{"formula": "orthorhombic VNb3S8", "sg": "Imm2, #44", "xc": "r²SCAN+D3(BJ)", "remark": "doubtful: the reference from which the result counts may be unsound", "E_mix (ref. NbS2 and VS2, both P63/mmc) [meV per atom]": -1.674}
{"formula": "NbV3S8", "sg": "Imm2", "xc": "r²SCAN+D3(BJ)", "remark": "doubtful: the reference from which the result counts may be unsound", "E_mix (ref. NbS2 and VS2, both P63/mmc) [meV per atom]": 6.532}